We ran r²SCAN ΔSCF on r²SCAN+rVV10 geometries on a Hf atom (in C12H33HfN4; bonded to 4 N, and to 2 O of the surface) of reacted Hf(NEtMe)4 (turned into C12H33HfN4 (with H from the slab, on Hf and O)) on hydroxylated monoclinic (-111) HfO2 with surface densities of 2.3 × 10¹⁴ cm⁻² terminal OH, 2.3 × 10¹⁴ cm⁻² bridging OH and 2.3 × 10¹⁴ cm⁻² H2O (0.76 nm⁻² coverage) (remark: not checked against measurements; other products may be lower; less sure for a transition metal in a compound) and found that its Hf 4f7/2 BE shift (ref. Hf bound to 4 N in gaseous TEMAH) is 0.60 eV, its initial-state component of the Hf 4f7/2 CLS relative to Hf bonded to 4 N in gaseous TEMAH is 1.44 eV and its final-state (screening) contribution to the Hf 4f7/2 core-level shift relative to Hf bonded to 4 N in gaseous Hf(NEtMe)4 is -0.84 eV.